compound  space group  method  remark  magnetization M [μB per atom]
LiNi$_3$O$_4$  I4/mmm, #139  r2SCAN+U  the magnetic order is undecided  0.00
LaPaN$_2$Se  Cm, #8  r2SCAN+rVV10  -  0.00
Na4AlGe  P4/nmm  DFT-PBEsol  -  0.00
YMgCCl  P-3m1, #164  HSE06+D3  -  0.00
Bi$_2$ZnTe$_4$  C2, #5  r2SCAN+D4  -  0.00
Tl2CuIn3Se6  R3m  DFT-r2SCAN  -  0.00
CaPb$_2$Br$_6$  P-62m, #189  r2SCAN+rVV10  -  0.00
ThCo$_2$Si$_2$  I4/mmm, #139  DFT-r2SCAN  -  0.29
ScTi$_2$Os$_3$  P4/mmm, #123  DFT-r2SCAN  -  0.00
CsPd$_5$BiS$_2$  P4/mmm, #123  DFT-r2SCAN  -  0.00
Sc$_3$Be$_8$Si$_2$P$_6$  P-3m1, #164  DFT-r2SCAN  -  0.00
ZrIBr  Pnma, #62  vdW-DF3-opt2  -  0.00
Sr3P14  P21/c  r2SCAN+rVV10  -  0.00
rutile niobium dioxide  P4$_2$/mnm, #136  DFT-r2SCAN  -  0.00
Rb$_2$Pb$_2$O$_3$  R32, #155  DFT-HSE06  -  0.00
KZn(BH4)3  R3  r2SCAN+rVV10  -  0.00
KMgAs  P4/nmm  r2SCAN+rVV10  -  0.00
Ti2CdC  P63/mmc  DFT-r2SCAN  -  0.00
Zr3Ru3SiP2  P-62m  DFT-r2SCAN  -  0.00
rhombohedral CsGeBr3  R3m  DFT-r2SCAN  -  0.00
La$_2$ZnO$_2$Te$_2$  P-4m2, #115  DFT-r2SCAN  -  0.00
Mg$_2$GaB$_2$  P6$_3$/mmc, #194  DFT-r2SCAN  -  0.00
CaIn$_2$Te  P4/mmm, #123  DFT-PBEsol  -  0.00
CsBr$_4$Cl  Cmcm, #63  r2SCAN+rVV10  -  0.00
TlAgMgCl6  P312  optB86b-vdW  -  0.00
Zr$_5$CuPb$_3$  P6$_3$/mcm, #193  DFT-r2SCAN  -  0.00
Bi$_2$S$_2$AtI  Pmm2, #25  r2SCAN+rVV10  -  0.00
RbTlBi$_2$S$_4$  P2/m, #10  DFT-r2SCAN  -  0.00
NaBa(CO$_3$)F  P-6m2, #187  DFT-r2SCAN  -  0.00
ScHfOs$_2$  Fm-3m, #225  DFT-PBEsol  -  0.00
Hf$_6$OsTe$_2$  P-62m, #189  DFT-r2SCAN  -  0.00
TaRhSi  Pnma, #62  DFT-r2SCAN  -  0.00